Simulation summary

[DFT (LDA)] MgCdHg2S4 [I-42m, no. 121]: electron effective mass = 0.08 m0
[DFT-PBEsol] W2Co3Cu [R-3m, no. 166], on the lattice of Nb2Co3Cu: lowest ω_opt(Γ) (< 0 if imaginary) = -45.32 cm⁻¹
[revTPSS] KRbAuBr3Cl [Pm, no. 6]: electronic density of states near the Fermi level (within about 0.2 eV) = 0.432 states/eV per atom
[PBEsol0] Sn2Pb3Se2Te3 [R3m, no. 160], -0.8% uniaxial strain along [1-100]: calculated minimum vertical band gap = 0.938 eV